Simulation summary

r²SCAN+rVV10 gives mercuric selenide [Pm3̄n] a closest Hg–Se contact distance of 2.68 Å.
r²SCAN gives Pu₂K₃O₅F₂ [I4/mmm] a closest Pu–O contact distance of 2.14 Å, a closest Pu–F contact distance of 2.30 Å, a closest K–F contact distance of 2.60 Å and a closest K–O contact distance of 2.89 Å.
r²SCAN predicts that CoMo₄Nb₅ [P4/mmm] has a closest Nb–Co contact distance of 2.72 Å and a closest Nb–Mo contact distance of 2.76 Å.
r²SCAN+rVV10 gives C16H19BrN2O2 [P21] a closest C–H contact distance of 1.08 Å, a closest C–O contact distance of 1.23 Å, a closest C–N contact distance of 1.34 Å, a C–C nearest-neighbor distance of 1.39 Å and a closest C–Br contact distance of 1.90 Å.